r2SCAN+rVV10 gives SrCaGa6 (space group Imma, orthorhombic) a net spin moment of 0.00 μB/atom.
HSE predicts that double perovskite Pb2ScSbO6 has a net spin moment of 0.00 μB/atom.
r2SCAN+U predicts that Li7NiMo2O10 (space group P1, triclinic) (remark: the magnetic order is undecided) has a net spin moment of 0.00 μB/atom.
r2SCAN+rVV10 gives Li4Mg3In4Cl14 (space group Cmmm) a net spin moment of 0.00 μB/atom.